Calculated properties

With DFT (PBEsol), we obtain for GaAl4As3P2 (space group R3m) an elastic stiffness c13 of 40.06 GPa, an elastic stiffness c33 of 151.8 GPa, an elastic stiffness c44 of 37.53 GPa, a ν_VRH of 0.266, an empirical-model Hv of 6.452 GPa and a polycrystalline longitudinal sound velocity of 6.154 km s⁻¹.